{"compound": "Nb48Te15Br", "space_group": "No. 200", "method": "MS-PBEl", "density of states within about 0.4 eV of the Fermi level [states/eV per atom]": 0.532}
{"compound": "ZnLi2GeO4", "space_group": "No. 31", "method": "DFT (LDA)", "remark": "doubtful", "hole mass (harmonic mean over directions) [m_e]": 1.353}
{"compound": "MgCuO2", "space_group": "Cmme", "system": "Au substituting for Cu, 1 in 8", "method": "BEEF-vdW", "density of states within about 0.4 eV of the Fermi level [states/eV per atom]": 0.258}
{"compound": "ZnLa4Mg3", "space_group": "No. 123", "system": "neutral vacant La site (8-fold site), 32-atom cell", "method": "DFT-PBEsol", "density of states within about 0.4 eV of the Fermi level [states/eV per atom]": 1.068}
{"compound": "Rb2Na2MgCd3Bi4", "space_group": "Fmm2", "method": "PET-MAD-S 1.6 (machine-learned potential)", "volume [Å³/atom]": 34}
{"compound": "Ir2Sr3BaO8", "space_group": "No. 38", "method": "SevenNet-l3i5 (machine-learned potential)", "highest zone-centre vibration of the computed cell [cm⁻¹]": 662.2}
{"compound": "BiBa4I5", "space_group": "No. 71", "system": "neutral vacant I site (6-fold site), 30-atom cell", "method": "DD-RSH-CAM", "calculated gap between filled and empty levels [eV]": 1.174, "net spin moment of the cell [μB]": 1, "largest spin moment on one atom [μB]": 0.068}
{"compound": "Al5PtCo2Ir2", "space_group": "No. 2", "system": "Ga at the Al position (next to 6 Al, 3 Co, 4 Ir and 1 Pt), 1 in 15", "method": "r2SCAN+SOC", "density of states within about 0.4 eV of the Fermi level [states/eV per atom]": 0.352}
{"compound": "Ni3La2MgSb4", "space_group": "No. 115", "system": "neutral vacant Sb site (site 1 of 3), 30-atom cell, from the pure elements", "method": "PET-OMat-S (machine-learned potential)", "defect formation energy [eV]": 1.2}
{"compound": "BiSc3SeS5", "space_group": "No. 11", "method": "DFT (r2SCAN)", "mean distance from S to its 3 nearest neighbours [Å]": 2.630, "mean distance from Se to its 3 nearest neighbours [Å]": 2.730}
{"compound": "Co4HfAs2", "space_group": "No. 136", "system": "(100) face, 10.4 Å film", "method": "DFT (r2SCAN)", "remark": "doubtful", "work function [eV]": 4.7}
{"compound": "Sn2GeS2Se4", "space_group": "No. 156", "system": "neutral F interstitial, 36-atom cell, from the pure elements", "method": "rVV10", "remark": "doubtful: the cells may differ in a second way, such as a distortion that only some of them made, so their differences needn't come from the stated change", "defect formation energy [eV]": -3.1}